Calculated properties

## ScGe2 (Cmcm)
r²SCAN results
remark: doubtful
electronic DOS in a window of about ±0.4 eV centered on the Fermi energy: 0.371 states/eV per atom

## WMoSTe2Se (Pm)
r2SCAN+D3(BJ) results
mixing energy relative to WMoSSe3 and WMoSTe3 in the Pm structure: 2.656 meV per atom

## Si4PN3 (C2/m, monoclinic)
vdW-DF2 results
remark: doubtful: the gap is so narrow that the bands may be inverted
hole eff. mass (directional harmonic avg.): 0.419 m_0

## TaTi4C5 (I4/m, tetragonal)
HSE06 results
remark: doubtful: it includes the strain energy of another functional's geometry
formation enthalpy: -1.0 eV atom⁻¹

## Pd2Ge2S4TeSe (Cm, monoclinic)
r2SCAN+rVV10 results
mass density: 4.921 g/cc
⟨dNN⟩: 2.307 Å
unit-cell edge length a: 14.52 Å
unit-cell edge length b: 3.536 Å
c-axis lattice parameter: 9.540 Å
β (conventional cell): 107.3 deg

## Sr3MnN3 (P63/m, hexagonal), point defect P_N, 1 in 12
HSE06 results
remark: doubtful: the run may have ended in a false, metastable or unconverged electronic or spin state
electronic DOS in a window of about ±0.4 eV centered on the Fermi energy: 0.123 states/eV per atom
near-EF spin polarization: 81.40 %

## ordered ScTe0.5Se0.5(11-20) surface (P-6m2, hexagonal), 9.7 Å film
PBEsol results
electron work function: 3.4 eV

## Sc5N4 (R-3m, rhombohedral), neutral point defect V_N (site 1 of 2), 36-atom cell, N-rich
r²SCAN results
energy of formation: 4.9 eV

## SnGe2STe2 (Pm), neutral H interstitial, 24-atom cell, from the pure elements
mBEEF results
remark: doubtful: it includes the strain energy of another functional's geometry
energy of formation: 1.4 eV

## Ti8ZnSb2 (P-1, triclinic), neutral point defect V_Ti (site 3 of 4), 33-atom cell
r2SCAN+SOC results
remark: doubtful: the average over energy may be far from the value at the Fermi level itself, and can even change the other way
electronic DOS in a window of about ±0.4 eV centered on the Fermi energy: 1.069 states/eV per atom

## Mg4PtPdGe2, (11-20) film, about 9 Å thick, with Zn for the outermost Mg
PBEsol results
electron work function: 4.6 eV

## TiPdZn2(110) surface (F-43m, cubic), 8.6 Å film
r2SCAN+SOC results
computed band gap: 0.0 eV

## Y3Pd2Mg (P4/mmm, tetragonal)
HISS results
average volume per atom: 24 Å³/atom

## BaPt2CuGa4 (R-3m), (10-10) surface, 4.9 Å film
HSE06 results
computed band gap: 0.0 eV

## Ge2AlTaO6 (R3, rhombohedral), 2D sheet, 1 layer
mTASK results
conduction band minimum below the vacuum level: 2.5 eV

## Hg3STe2(100) surface (Imm2, orthorhombic), 6.7 Å film
vdW-DF-cx results
VBM depth below vacuum: 5.2 eV